First-principles data

β-Ga₂O₃ (C2/m), defect pair of a Hf-for-Ga substitution and an O-site vacancy, occupying the Ga(6 O, mean 2.00 Å) and O(4 Ga, mean 2.01 Å) sites, net magnetization 1 μB in charge state +2 and 0 μB in charge state +1, metastable configuration in charge states +2 and +1 by DD-r²SCAN + one-dimensional multiphonon theory with HSE06 coupling (remark: one charge is never the lowest (negative U); the pair isn't bound at some charges; from an extrapolated curve; such values missed their lab check badly, and real capture can be far faster) => direct multiphonon capture cross-section at 300 K (electron capture at charge +2) 1.2e-15 cm²
baddeleyite-type HfO₂, Ni interstitial, spin magnetic moments of 1 and 0 μB in charge states +3 and +2, respectively by DD-r²SCAN + one-dimensional multiphonon theory with HSE06 coupling (remark: the host also self-traps holes; the repulsion is overstated; depends on where the coupling is taken; such values missed their lab check badly, and real capture can be far faster) => direct multiphonon capture cross-section at 300 K (hole capture at charge +2) 4.7e-21 cm²